First-principles data

crystal, system, functional, remark, result
amorphous SiO2 with a surface Si-CH3 density of 4.1 nm⁻², "C atom (in a molecule with no bond to the surface; bonded to 3 H and C; 3.5 Å above the adsorbate-free surface's top heavy atom; one of 2 alike) of intact adsorbed (3-aminopropyl)triethoxysilane, coverage 0.69 per nm²", r2SCAN on r2SCAN+rVV10 geometries, "one small patch, and a learned potential made the glass", "ground-state q_Bader(C) 0.00 e; QTAIM charge of C in the presence of the core hole, including the hole's charge -1.10 e; change in adsorbate Bader electron population from the ground state to the core-hole state (overestimates electron transfer) 0.04; highest minus lowest initial-state C 1s core-level shift (CLS) among like atoms 0.06 eV"
Mo(110) slab with a p(2×1) array of O adatoms in threefold-coordinated hollows (½ monolayer), "C atom (bonded to 3 H and N; one of 2 alike) of intact adsorbed 1,3-dimethylimidazol-2-ylidene, coverage 0.89 per nm²", r2SCAN on r2SCAN+rVV10 geometries, -, "ground-state q_Bader(C) 0.32 e; QTAIM charge of C in the presence of the core hole, including the hole's charge -0.79 e; change in adsorbate Bader electron population from the ground state to the core-hole state (overestimates electron transfer) 0.39; highest minus lowest initial-state C 1s core-level shift (CLS) among like atoms 0.14 eV"
bare C54-phase TiSi2(001), "C atom (bonded to H and 2 O, and to Si of the surface) of intact adsorbed HCOOH, coverage 0.64 per nm²", r2SCAN on r2SCAN+rVV10 geometries, "the thin slab distorts; the surface is metastable, as it has a lower form", "ground-state q_Bader(C) 0.37 e; QTAIM charge of C in the presence of the core hole, including the hole's charge -0.29 e; change in adsorbate Bader electron population from the ground state to the core-hole state (overestimates electron transfer) 0.49"
gaseous propene, "C atom (bonded to 3 H and C), isolated molecule", r2SCAN on r2SCAN+rVV10 geometries, -, "ground-state q_Bader(C) 0.07 e; QTAIM charge of C in the presence of the core hole, including the hole's charge -1.12 e"
Ru(0001) (clean surface), "C atom (in C12H10Mo; bonded to H and 2 C, and to Ru of the surface) of reacted Mo(C6H6)2 (split into C12H10Mo (on Ru) and 2 × H (on Ru)), coverage 0.99 per nm²", r2SCAN on r2SCAN+rVV10 geometries, other products may be lower, "ground-state q_Bader(C) -0.09 e; QTAIM charge of C in the presence of the core hole, including the hole's charge -1.19 e; change in adsorbate Bader electron population from the ground state to the core-hole state (overestimates electron transfer) 0.89"
Al(111) (clean surface), "C atom (bonded to 2 C and O, and to Al of the surface) of intact adsorbed acetylacetone (enol), coverage 0.91 per nm²", r2SCAN on r2SCAN+rVV10 geometries, -, "ground-state q_Bader(C) -0.19 e; QTAIM charge of C in the presence of the core hole, including the hole's charge -0.83 e; change in adsorbate Bader electron population from the ground state to the core-hole state (overestimates electron transfer) 0.51"
clean (110)-oriented RuAl surface, "C atom (bonded to 3 C, and to Ru of the surface) of intact adsorbed Pt(MeCp)Me3, coverage 1.00 per nm²", r2SCAN on r2SCAN+rVV10 geometries, "partly dissociated, with a bond stretched by over 18%; at best metastable, as a reacted form is lower", "ground-state q_Bader(C) -0.07 e; QTAIM charge of C in the presence of the core hole, including the hole's charge -1.15 e; change in adsorbate Bader electron population from the ground state to the core-hole state (overestimates electron transfer) 0.84"
bare Si(100) p(2×2) surface with tilted dimers, "C atom (bonded to H, N and C, and to Si of the surface; one of 2 alike) of intact adsorbed pyrrole, coverage 0.85 per nm²", r2SCAN on r2SCAN+rVV10 geometries, -, "ground-state q_Bader(C) -0.23 e; QTAIM charge of C in the presence of the core hole, including the hole's charge -0.94 e; change in adsorbate Bader electron population from the ground state to the core-hole state (overestimates electron transfer) 0.51"
amorphous InGaZnO4 bearing 6.9 OH groups per square nanometer, "C atom (bonded to 3 H and N; one of 4 alike) of intact adsorbed SiMe2(NMe2)2, coverage 0.86 per nm²", r2SCAN on r2SCAN+rVV10 geometries, "one small patch, and a learned potential made the glass; the surface is metastable, as it has a lower form; a bond of the surface opens", "ground-state q_Bader(C) 0.33 e; QTAIM charge of C in the presence of the core hole, including the hole's charge -0.78 e; change in adsorbate Bader electron population from the ground state to the core-hole state (overestimates electron transfer) 0.09; highest minus lowest initial-state C 1s core-level shift (CLS) among like atoms 0.27 eV"
"Al2O3(0001) (α phase, clean surface)", "C atom (bonded to H and 2 C) of intact adsorbed pyrrole, coverage 0.73 per nm²", r2SCAN on r2SCAN+rVV10 geometries, -, "ground-state q_Bader(C) 0.05 e; QTAIM charge of C in the presence of the core hole, including the hole's charge -1.21 e; change in adsorbate Bader electron population from the ground state to the core-hole state (overestimates electron transfer) 0.10"
Co(0001) (clean surface), "C atom (in C5MoO5; bonded to O and Mo, and to Co of the surface) of reacted Mo(CO)6 (split into C5MoO5 (on Co) and CO (on Co)), coverage 1.19 per nm²", r2SCAN on r2SCAN+rVV10 geometries, other products may be lower, "ground-state q_Bader(C) 0.54 e; QTAIM charge of C in the presence of the core hole, including the hole's charge -0.13 e; change in adsorbate Bader electron population from the ground state to the core-hole state (overestimates electron transfer) 0.96"
hydroxylated m-HfO2(-111) slab with 2.3 singly coordinated and 2.3 bridge-bonded OH groups per nm² of surface, "C atom (in C9H24HfN3; bonded to 3 H and N; one of 3 alike) of the adsorbed product of the step O-H* + Hf(NEtMe)4 → O-Hf(NEtMe)3* + HNEtMe, coverage 0.76 per nm²", r2SCAN on r2SCAN+rVV10 geometries, the product may have lower forms, "ground-state q_Bader(C) 0.38 e; QTAIM charge of C in the presence of the core hole, including the hole's charge -0.74 e; change in adsorbate Bader electron population from the ground state to the core-hole state (overestimates electron transfer) 0.17; highest minus lowest initial-state C 1s core-level shift (CLS) among like atoms 0.09 eV"
bare W(110), "C atom (in CH3; bonded to 3 H, and to 3 W of the surface; one of 2 alike) of reacted AlMe3 (split into CH3Al (on W) and 2 × CH3 (on W)), coverage 0.88 per nm²", r2SCAN on r2SCAN+rVV10 geometries, other products may be lower, "ground-state q_Bader(C) -0.61 e; QTAIM charge of C in the presence of the core hole, including the hole's charge -1.32 e; change in adsorbate Bader electron population from the ground state to the core-hole state (overestimates electron transfer) 0.66; highest minus lowest initial-state C 1s core-level shift (CLS) among like atoms 0.09 eV"
"NH2- and NH-covered beta-phase Si3N4(0001) (6.0 and 6.0 per nm², respectively)", "C atom (in C4H12NSi; bonded to 3 H and C; one of 2 alike) of the adsorbed product of the step N-H* + SiH2(NEt2)2 → N-SiH2(NEt2)* + HNEt2, coverage 0.67 per nm²", r2SCAN on r2SCAN+rVV10 geometries, the product may have lower forms, "ground-state q_Bader(C) 0.00 e; QTAIM charge of C in the presence of the core hole, including the hole's charge -1.11 e; change in adsorbate Bader electron population from the ground state to the core-hole state (overestimates electron transfer) 0.07"
gaseous tris(acetylacetonato)gallium (Ga(acac)3), "C atom (bonded to H and 2 C; one of 3 alike), isolated molecule", r2SCAN on r2SCAN+rVV10 geometries, -, "ground-state q_Bader(C) 0.01 e; QTAIM charge of C in the presence of the core hole, including the hole's charge -1.27 e"
(111) surface of iridium with 25% of its fcc hollows occupied by oxygen in a 2×2 superstructure, "C atom (bonded to 3 H and N; one of 8 alike) of intact adsorbed Zr(NMe2)4, coverage 0.98 per nm²", r2SCAN on r2SCAN+rVV10 geometries, -, "ground-state q_Bader(C) 0.28 e; QTAIM charge of C in the presence of the core hole, including the hole's charge -0.82 e; change in adsorbate Bader electron population from the ground state to the core-hole state (overestimates electron transfer) 0.51; highest minus lowest initial-state C 1s core-level shift (CLS) among like atoms 0.46 eV"